scalar-relativistic MP2 gives an isolated pair of neutral K and La atoms (lowest electronic state found, spin-unrestricted) (remark: unlike r2SCAN's) an excess of α over β electrons at an interatomic distance of 1.4 Å of 2 and an excess of α over β electrons at an interatomic distance of 1.5 Å of 2.
scalar-relativistic LDA gives a two-atom system of uncharged Ca and Ru in free space (unrestricted formalism, lowest electronic state obtained) (remark: unlike r2SCAN's) an excess of α over β electrons at an interatomic distance of 1.8 Å of 0.00.
scalar-relativistic PBE0 predicts that a two-atom system of uncharged Be and Pb in free space (unrestricted formalism, lowest electronic state obtained) (remark: unlike r2SCAN's) has an excess of α over β electrons at an interatomic distance of 0.6 Å of 0.00.
scalar-relativistic r2SCAN gives a two-atom system of uncharged Cu and Ba in free space (unrestricted formalism, lowest electronic state obtained) an excess of α over β electrons at an interatomic distance of 1.3 Å of 1, an excess of α over β electrons at an interatomic distance of 1.4 Å of 1, an excess of α over β electrons at an interatomic distance of 1.5 Å of 1, an excess of α over β electrons at an interatomic distance of 1.6 Å of 1, an excess of α over β electrons at an interatomic distance of 1.8 Å of 1 and an excess of α over β electrons at an interatomic distance of 2 Å of 1.